Simulation summary

Experiment gives unstrained W (cubic, Im-3m) a density of 19.3 g/cm³. DFT (r2SCAN) predicts that tungsten (space group Fd-3m, no. 227) (+2.25% biaxial strain in the (001) plane) has a mass per unit volume of 18.22 g/cm^3, an average nearest-neighbor distance of 2.717 Å, a distance from tungsten to the closest atom in its first coordination shell of 2.587 Å, a longest W–X distance (X = first-shell neighbor) of 3.198 Å and an out-of-plane strain normal to (001) of -3.507 %.
hybrid DFT (HSE06) predicts that Cu8SnGe (space group P422) (+1% uniaxial strain along [110], other dimensions held) has a calculated VBM–CBM gap of 0.00 eV.
PET-MAD-S 1.6 (machine-learned potential) predicts that HfTi$_2$PdNi$_3$P$_4$ (space group Pm, no. 6) (+1% biaxial strain in the (001) plane) has a strain energy per atom of 2.364 meV/atom and a half-trace of the in-plane stress tensor (compression negative) of 2.632 GPa.
Measurements on unstrained Ta2Si (CuAl2 type, I4/mcm) find a = 6.157, c = 5.04 Å. Measurements on unstrained Ta2Si (I4/mcm) find a density of 13.54 g/cm³ (X-ray). DFT (r2SCAN) gives ditantalum silicide (space group I4/mcm, no. 140) (-1.6% uniaxial strain along [100]) a unit-cell parameter c of 5.068 Å, a mass per unit volume of 13.56 g/cm^3, an average nearest-neighbor distance of 2.593 Å, a distance from tantalum to the closest atom in its first coordination shell of 2.622 Å, a longest Ta–X distance (X = first-shell neighbor) of 3.284 Å and an average strain perpendicular to the loading direction of 0.535 %.